First-principles data

Ru4CuAl5, (110) film, about 9 Å thick ({310} on the underlying cubic axes), with Pt for the outermost Ru | BEEF-vdW | density of states within about 0.2 eV of the Fermi level 0.442 states/eV per atom
Mo2CSi [P-6m2] | PBEsol | density of states within about 0.2 eV of the Fermi level 0.403 states/eV per atom | mean Fermi velocity 4.189 10⁵ m/s | shear modulus (Hill average) 159.0 GPa | Young's modulus (Hill average) 399.9 GPa | elastic constant C11 421.1 GPa | elastic constant C12 179.2 GPa
hexagonal CaCu₂Ge [P6₃/mmc], (10-10)-oriented surface, 10.7 Å slab | r²SCAN+SOC (remark: doubtful) | density of states within about 0.2 eV of the Fermi level 0.451 states/eV per atom
Ti2MoAl, (110) film, about 14 Å thick, with Nb for the outermost Ti | HSE06 | density of states within about 0.2 eV of the Fermi level 0.515 states/eV per atom
trigonal In₂La₂NiPt₃ [P3m1], (11-20)-oriented surface, 11.4 Å slab | r²SCAN | density of states within about 0.2 eV of the Fermi level 0.479 states/eV per atom
Au₂BiSr₂, (110)-oriented slab, roughly 14 angstroms thick, using the ordered phase's crystallographic axes, outermost strontium atoms replaced by calcium | r²SCAN | density of states within about 0.2 eV of the Fermi level 0.261 states/eV per atom
TiFeP [P-62m] | r²SCAN | density of states within about 0.2 eV of the Fermi level 0.672 states/eV per atom
tetragonal As₂Pd₇Sc [I4/mmm] | r²SCAN+D3(BJ) | density of states within about 0.2 eV of the Fermi level 0.402 states/eV per atom
CoFeZn, (110)-oriented slab, ~10 Å thick | PBEsol | density of states within about 0.2 eV of the Fermi level 0.732 states/eV per atom | spin polarisation near the Fermi level -36.99 % | largest spin moment on one atom 2.611 μB
tetragonal CoCu₂Sc₃ [P4/mmm] | PBEsol | density of states within about 0.2 eV of the Fermi level 0.712 states/eV per atom | spin polarisation near the Fermi level 7.24 % | shear modulus (Hill average) 47.04 GPa | Young's modulus (Hill average) 123.0 GPa | elastic constant C11 171.0 GPa | elastic constant C12 70.24 GPa
trigonal IrPt₂ [P-3m1], (10-10)-oriented surface, 21.5 Å slab | r²SCAN+SOC | density of states within about 0.2 eV of the Fermi level 1.326 states/eV per atom
trigonal GaRh₃Sc₂ [P-3m1], (10-10)-oriented surface, 7.6 Å slab | PBEsol | density of states within about 0.2 eV of the Fermi level 0.548 states/eV per atom